First-principles data

PBEsol (partly with r2SCAN force constants) + T-matrix and Boltzmann transport predicts that the F_As defect in InAs (indium arsenide) (q = 0, F displaced into an interstitial–vacancy-like geometry, n_def = 1 × 10²⁰ cm⁻³, T = 300 K, BTE-RTA) (remark: the same calculation in r2SCAN missed its lab check; the host's gap nearly or wholly closes in this functional; rough, as an atom is too loosely held to be harmonic) has a phonon frequency at 50% cumulative lattice thermal conductivity of 0.70 THz and a phonon MFP Λ at κ_cum/κL = 50% of 210 nm. r2SCAN on r2SCAN+rVV10 geometries predicts that intact adsorbed AlCl3 on uncovered, distorted (100) face of TaN in its cubic phase (surface coverage 0.65 nm⁻²) (remark: the thin slab distorts; the surface is metastable, as it has a lower form) has a post-adsorption work function φ of 3.78 eV. LAK on r2SCAN geometries predicts that a Ga atom (bonded to 4 O at 1.82 to 1.90 Å) in non-crystalline In–Ga–Zn oxide with [In]:[Ga]:[Zn] = 1:4:1 (defect-free, melt-quenched sample 2) (remark: such values missed their lab check; a learned potential made the glass) has a ⁷¹Ga quadrupolar coupling constant C_Q of 15.5 MHz. rev-vdW-DF2 gives dissociation of adsorbed Mo(cyclo[CCHCHCHCH])(CH2CHCH2)(CO)2 into Mo(CH2CHCH2)(CO)2* and cyclo[CCHCHCHCH]* on Mo(110) (remark: this method missed its lab check) an Ea from the adsorbed reactant of 0.41 eV.